Simulation summary

r²SCAN predicts that Nb at the Σ5 (310)[001] symmetric tilt grain boundary in fcc Cu (substituting for Cu 1.6 Å from the boundary plane, one solute atom per 0.81 nm²) (remark: this method missed its lab check) has an energy change on moving the solute from a substitutional site in bulk Cu to the segregation site of -0.44 eV.